Compound	Symmetry	Case	Theory	Remark	Substitution energy [eV]
ordered In0.875Ga0.125Se0.625S0.375	-	point defect Sn_In (site 1 of 7) in a sheet, 1 in 14	DFT-PBEsol	-	1.17
Al1 Co1 Mn2	F-43m, #216	point defect Ga_Co, 1 in 8	SevenNet-0+D3(BJ) (machine-learned potential)	-	-0.04
Li4 O5 W1	P-1, #2	point defect Co_Li (site 2 of 5), 1 in 16	DFT-HSE06	doubtful: it includes the strain energy of another functional's geometry	2.67
SrCaN4	C2	Ba substituting for Sr, 1 in 4	r²SCAN-L	doubtful: it includes the strain energy of another functional's geometry	0.09
MnHfAs2	P-3m1	P substituting for As (next to 3 Hf and 3 Mn), 1 in 16	optPBE-vdW	doubtful: it includes the strain energy of another functional's geometry	-0.38
hexagonal diamond silicon	-	point defect Mn_Si, 1 in 72	DFT-r2SCAN	doubtful	1.86
molybdenum	-	point defect Sc_Mo, 1 in 32	r²SCAN+SOC	doubtful	-0.17
Ba2 Cu1 Ge4 Pt3	C222, #21	point defect Ni_Pt (4-fold site), 1 in 9	optB88-vdW	doubtful: it includes the strain energy of another functional's geometry	0.88
MgRhPdZn	F-43m	In substituting for Mg, 1 in 8	rev-vdW-DF2	doubtful: it includes the strain energy of another functional's geometry	-0.14
ordered Hg0.6Zn0.4Te	Cm, #8	point defect Se_Te (site 4 of 5), 1 in 15	SevenNet-0 (machine-learned potential)	-	-0.09
Hf2 Mg2 Ti1	I4/mmm, #139	point defect Li_Mg, 1 in 10	DFT-HSE06	-	0.23
Au2Zn3Sn2	P63/mmc	Cd substituting for Au (11-fold site), 1 in 12	r²SCAN+SOC	doubtful: it includes the strain energy of another functional's geometry	1.25